Simulation summary

V2B3 (vanadium boride) in Cmcm, +3% uniaxial strain along [100], other dimensions held by PET-OMat-S (machine-learned potential) => strain-induced change in total energy 10.21 meV/atom, σ (uniaxial, tension positive) 12.11 GPa
CoGaGe in P4/nmm by HSE06 => calculated band gap 0.00 eV